DFT results

1. ZrRu₂O₆ (space group #60): r²SCAN largest site-resolved magnetic moment 0.90 μB, magnetisation μ_0M 0.00 T, energy change from FM to the most stable non-FM ordering -95 meV per magnetic atom
2. YMnB2 (space group Pnma): r²SCAN largest site-resolved magnetic moment 2.96 μB, magnetisation μ_0M 0.00 T, modulus of the electron spin polarization P(E_F) 0.00 %, energy change from FM to the most stable non-FM ordering -17 meV per magnetic atom
3. La₂PdIrO₆ (space group #12): r²SCAN largest site-resolved magnetic moment 0.44 μB, magnetisation μ_0M 0.00 T, energy change from FM to the most stable non-FM ordering -11 meV per magnetic atom
4. Cu₅FeRh₆O₁₃ (space group #187): r2SCAN+U (remark: the magnetic order is undecided) largest site-resolved magnetic moment 3.63 μB, magnetisation μ_0M 0.00 T